{"formula": "tetragonal AgZn2InTe4 (silver zinc indium telluride)", "sg": "I-42m", "xc": "PBEsol, with HSE06's band energies", "acoustic-phonon contribution to the hole resistivity, to the nearest 5% [%]": 5, "momentum scattering time of holes [fs]": 60, "μp ∥ c (uniaxial crystal) [cm² V⁻¹ s⁻¹]": 170, "hole mobility along the highest-mobility axis (full matrix elements) [cm² V⁻¹ s⁻¹]": 230, "thermopower magnitude at a hole density of 10¹⁸ cm⁻³ from the same model [μV/K]": 380, "m*_DOS,h (HSE06 bands) [m_0]": 0.40}
{"formula": "Hf3Sn", "sg": "I4/mmm", "case": "(100) surface", "xc": "r²SCAN", "WF [eV]": 4.01}
{"formula": "trigonal CaGa2H2 (calcium gallium hydride)", "sg": "P-3m1", "xc": "rev-vdW-DF2", "atomic volume [Å^3/atom]": 14.2}
{"formula": "tetragonal Zn2SnGeP4", "sg": "I-4", "xc": "perturbation theory (r2SCAN)", "high-frequency dielectric constant used as input to AMSET": 10.6}
{"formula": "cubic Cd3ZnS4 (cadmium zinc sulfide)", "sg": "P-43m", "xc": "DD-r2SCANH with spin-orbit coupling", "excess of the smallest direct bandgap over the fundamental bandgap at the DD-r2SCANH level [eV]": 0.00}
{"formula": "rhombohedral Sr6YAl(BO3)6", "sg": "R-3", "xc": "r²SCAN", "lattice contribution to the thermal conductivity at 300 K, maximized over direction (Boltzmann equation, r2SCAN functional) [W/mK]": 2.57}
{"formula": "orthorhombic Cs2ZrSe3 (cesium zirconium selenide)", "sg": "Cmcm", "xc": "r²SCAN", "net spin moment [μB per atom]": 0.00}
{"formula": "Y3Zr2Sb3", "sg": "P4/mmm", "xc": "r²SCAN", "formation enthalpy [eV atom⁻¹]": -1.02}
{"formula": "CdSnGeAsP", "sg": "P1", "xc": "HSEsol", "calculated band-gap energy [eV]": 0.00}
{"formula": "rhombohedral MgZnTeSe", "sg": "R3m", "xc": "a fit to the RPA's screening (on r2SCAN's bands)", "inverse screening length [Å⁻¹]": 1.15}
{"formula": "cubic Fe13Ga3 intermetallic", "sg": "Pm-3m", "case": "(310) face", "xc": "r²SCAN", "surface energy σ [J m⁻²]": 2.20}
{"formula": "rhombohedral CaSeO3", "sg": "R-3", "xc": "r²SCAN", "aa component of the lattice thermal conductivity tensor at 300 K (BTE with r2SCAN force constants) [W/mK]": 1.83, "phonon thermal conductivity along b at 300 K from r²SCAN Boltzmann transport calculations [W/mK]": 1.83, "c-axis phonon thermal conductivity κph at T = 300 K (Boltzmann transport equation, r²SCAN meta-GGA) [W/mK]": 2.14, "κ-weighted median phonon MFP (r2SCAN, BTE, 300 K) [nm]": 21.8, "isotope-pure κph at T = 300 K, averaged over directions (BTE, r2SCAN) [W/mK]": 1.94, "Γ_4ph/Γ_total of heat-carrying phonons at 300 K (r2SCAN, BTE) [%]": 17.7}
{"formula": "rhombohedral Mn2SiO4", "sg": "R-3", "xc": "r²SCAN", "net spin moment [μB per atom]": 0.00}
{"formula": "tetragonal Cu2GaAlS4 (copper gallium aluminum sulfide)", "sg": "I-4", "xc": "AMSET without the carriers' screening of phonons (r2SCAN's bands fitted to HSE06's, with spin-orbit coupling)", "AMSET electron drift mobility at T = 600 K [cm² V⁻¹ s⁻¹]": 122, "AMSET-calculated power factor (PF) at 600 K, maximised over electron concentration [μW/(cm K²)]": 5.7, "S (AMSET, ne = 10¹⁹ cm⁻³, T = 600 K) [μV/K]": -206, "ZT at optimal n-type doping (T = 600 K, assumed κL)": 0.28, "second-best-axis μn at 600 K computed with AMSET [cm² V⁻¹ s⁻¹]": 121, "inverse electron lifetime due to polar phonons in the impurity-free crystal at 600 K [per ps]": 51.9}
{"formula": "baddeleyite (ZrO2)", "xc": "AMSET without the carriers' screening of phonons (r2SCAN's bands fitted to HSE06's, with spin-orbit coupling)", "AMSET electron drift mobility at T = 900 K [cm² V⁻¹ s⁻¹]": 1, "AMSET-calculated power factor (PF) at 900 K, maximised over electron concentration [μW/(cm K²)]": 4.0, "S (AMSET, ne = 10¹⁹ cm⁻³, T = 900 K) [μV/K]": -515, "ZT at optimal n-type doping (T = 900 K, assumed κL)": 0.29, "second-best-axis μn at 900 K computed with AMSET [cm² V⁻¹ s⁻¹]": 1, "inverse electron lifetime due to polar phonons in the impurity-free crystal at 900 K [per ps]": 621.1}
{"formula": "rhombohedral AlSe (aluminum selenide)", "sg": "R3m", "xc": "r2SCAN+D4", "lattice contribution to the thermal conductivity at 300 K, maximized over direction (Boltzmann equation, r2SCAN functional) [W/mK]": 36.76}